Simulation summary

| Formula | Space group | Case | Functional | Electron affinity [eV] | experiment |
|---|---|---|---|---|---|
| Cu2HgSiTe3Se | Cm | (11-1) surface, ending in half a plane of Hg over Se, from the bulk band edges | HSE | 4.28 | - |
| yavapaiite-type BaO8P2Zr | - | (100) surface, terminated by O over O and P, from the bulk band edges | r²SCAN | 4.64 | - |
| BaS4Sn2 | Pnma, #62 | (100) surface, terminated by SnS over 2 S, from the bulk band edges | r2SCAN+rVV10 | 3.87 | - |
| Ag2VO(P2O7) | P21/c | (010) surface, ending in O over Ag, from the bulk band edges | HSE | 3.61 | - |
| Ba2O10P2U | C2/m, #12 | (100) surface, terminated by O over Ba, from the bulk band edges | r²SCAN | 4.53 | - |
| BaLa2Te4 | Cmcm | (001) surface, ending in Te over La, from the bulk band edges | r2SCAN+rVV10 | 4.14 | - |
| tetragonal AgGaS2 | - | (101) surface, terminated by Ag over S, from the bulk band edges | HSE | 3.94 | - |
| PbSb2Te4 | R-3m | (10-14) surface, ending in Te over Sb, from the bulk band edges | HSE | 4.16 | - |
| CaNiO9P2V | Pnma, #62 | (100) surface, terminated by a half layer of O over P, Ca, O, O, a half layer of O and V, from the bulk band edges | r2SCAN+U | 5.61 | - |
| half-Heusler PtSbY | - | (100) surface, terminated by YSb over Pt, from the bulk band edges | r²SCAN | 2.95 | - |
| Ba4MnO12Sn3 | Im-3m, #229 | (211) surface, terminated by a half layer of O over Ba2MnSnO2, from the bulk band edges | HSE | 4.36 | - |
| stannite-type CdCu2SnTe4 | - | (110) surface, terminated by Cu2Te2 over CdSnTe2, from the bulk band edges | r2SCAN+rVV10 | 5.03 | - |
| Cu2O4Sc | C2/c, #15 | (111) surface, terminated by 2 O over ScO, from the bulk band edges | r²SCAN | 5.35 | - |
| CsFe3(SeO3)2F6 | P-3m1 | (0001) surface, ending in half a plane of Cs over 3 O, from the bulk band edges | HSE | 2.86 | - |
| Ge2SeTe | R-3m, #166 | (0001) surface, terminated by a half layer of Ge over Te, from the bulk band edges | r²SCAN | 3.96 | - |
| O5PSb | C2/c, #15 | (001) surface, terminated by a half layer of Sb over O, from the bulk band edges | r²SCAN | 4.25 | - |
| BeLiP | P4/nmm, #129 | (001) surface, terminated by Li over P, from the bulk band edges | r²SCAN | 1.63 | - |
| bunsenite (NiO) | - | (100) surface, terminated by NiO over NiO, from the bulk band edges | r2SCAN+U | 1.85 | NiO (Fm-3m): electron affinity = 1.8 eV |
| Ca3GeN3 | R-3, #148 | (01-12) surface, terminated by Ca over N, from the bulk band edges | r²SCAN | 2.24 | - |
| La3Au3Sb4 | I-43d | (110) surface, ending in half a plane of Sb over LaAu, from the bulk band edges | r2SCAN+rVV10 | 4.10 | - |
| Fe2S2Tl | Cmcm, #63 | (041) surface, terminated by S over 2 Fe, from the bulk band edges | r²SCAN | 3.91 | - |
| CaF6Nb | C2/m, #12 | (100) surface, terminated by F over CaNbF4, from the bulk band edges | HSE | 3.45 | - |
| bronze-phase O2Ti | - | (010) surface, terminated by O2Ti over O2Ti, from the bulk band edges | r²SCAN | 4.40 | O2Ti (phase not stated): electron affinity = 4.1 eV (from conduction band minimum versus vacuum) |
| FOY | Pnma, #62 | (101) surface, terminated by F (out of YF) over Y (out of YF) and O, from the bulk band edges | r²SCAN | 0.38 | - |
| Ca2IN | P63/mmc, #194 | (10-12) surface, terminated by a half layer of Ca over CaI, from the bulk band edges | HSE | 0.72 | - |
| Co2O11Se2V2 | P21/m, #11 | (10-2) surface, terminated by 2 O (out of V2O2) over O, 2 V (out of V2O2), 4 O, Co2O, Se, O, O2Se, O2Se, O, Se, Co2O, 4 O and V2O2, from the bulk band edges | HSE | 5.58 | - |
| zinc-blende InSb | F-43m | (110) surface, ending in InSb over InSb, from the bulk band edges | HSE | 4.46 | electron affinity = 4.59 eV (single crystal, (110) face, photoelectric threshold minus gap) |
| AgCoPO4 | P-1 | (001) surface, ending in O over P, from the bulk band edges | HSE | 3.82 | - |
| Cs2Cu3F12Zr | R-3m, #166 | (0001) surface, terminated by Cs over 3 F, from the bulk band edges | r²SCAN | 4.80 | - |
| defect chalcopyrite CdGa2Se4 | - | (100) surface, terminated by Se over Se and CdGa2, from the bulk band edges | r2SCAN+rVV10 | 4.82 | - |
| C2H3KS3 | P21/c, #14 | (100) surface, terminated by H over 2 H, C and 2 S, from the bulk band edges | HSE | 2.16 | - |
| MgP4Si2Zn | I-4, #82 | (001) surface, terminated by a half layer of MgSi over 2 P, from the bulk band edges | HSE | 2.98 | - |